| compound | space group | case | theory | total magnetic moment per atom [μB per atom] |
|---|---|---|---|---|
| Fe1 Ru1 Sc1 Ti1 | F-43m | on the lattice of ScZrRuFe | AM05+SOC | 0.12 |